| crystal | space group | method | remark | alloy formation enthalpy from the P312 parent compounds RbCdSbCl<sub>6</sub> and RbCdSbBr<sub>6</sub> [meV per atom] |
|---|---|---|---|---|
| RbCdSbBr5Cl | P1 | HSE06 | doubtful: it includes the strain energy of another functional's geometry | 0.137 |